Calculated properties

Crystal; Symmetry; Functional; Valence spin splitting [meV]; Valence spin splitting coefficient α [eV Å]; Conduction spin splitting [meV]; Conduction spin splitting coefficient α [eV Å]
K₂CeAu₂Se₄; C2/m, monoclinic; r²SCAN+SOC; 0.00; 0.00; 0.00; 0.00